First-principles data

With DFT (r2SCAN), we obtain for orthorhombic NbMo2W in Ama2, No. 40 a mean Mo–neighbor distance (14 nearest neighbors) of 2.958 angstrom.